Computed values

* tetragonal PtS in P4₂/m, tetragonal, Pt-site W (site 3 of 3), 1 in 16: rVV10 (remark: doubtful: it includes the strain energy of another functional's geometry) energy of substitution 2.39 eV
* trigonal YPdSn in P31m, trigonal, Pd-site Ni (next to 6 Sn and 3 Y), 1 in 9: BLYP (remark: doubtful: it includes the strain energy of another functional's geometry) energy of substitution 0.80 eV
* fergusonite LuNbO₄, Nb-site Ag, 1 in 4: r²SCAN+D3(BJ)-ATM energy of substitution 13.16 eV
* monoclinic ordered Sn₀.₄Ge₀.₆ in C2/m, monoclinic, Ge-site Sb (site 2 of 3), 1 in 18: HSE06 (remark: doubtful: it includes the strain energy of another functional's geometry) energy of substitution 0.42 eV
* monoclinic SnGeS₂Se₂ in P2₁/m, monoclinic, Sn-site Ga, 1 in 4: vdW-DF2 (remark: doubtful: it includes the strain energy of another functional's geometry) energy of substitution 0.29 eV
* monoclinic K₂Cu₂GeS₄ in P2/c, monoclinic, Ge-site Al, 1 in 4: HSE06 (remark: doubtful: it includes the strain energy of another functional's geometry) energy of substitution -1.08 eV
* A15 Ta₃Au, Au-site Cr, 1 in 8: rev-vdW-DF2 (remark: doubtful: it includes the strain energy of another functional's geometry) energy of substitution -0.30 eV
* InSiTe3, Ge substituting for In in a sheet, 1 in 6: r2SCAN energy of substitution 1.39 eV